At the HSE06 on r2SCAN geometries level, an O atom (bonded to 4 In at 2.11 to 2.39 Å) in amorphous InGaZnO4 (cooled at 270 K/ps) (defect-free, quenched sample 3) (remark: such values missed their lab check; a learned potential made the glass; the sign means little, as η is near 1) shows a ¹⁷O NMR quadrupolar coupling parameter C_Q of 2.61 MHz.